Computed values

compound & system & theory & remark & quadrupole coupling C_Q of ¹⁷O [MHz] & field-gradient asymmetry η \\
\hline
a-InGaZnO$_{4}$ at a low density of 4.75 g/cm³ & O atom (bonded to 1 Ga and 2 Zn; 3.85 Å from the defect) at an O vacancy (charge +2; the missing O was bonded to 1 Ga and 2 Zn; nearest metals Ga at 2.5 Å, Zn at 2.8 Å, Zn at 2.9 Å, In at 3.0 Å and Ga at 3.7 Å) & r2SCAN & such values missed their lab check; a learned potential made the glass & 4.46 & 0.85 \\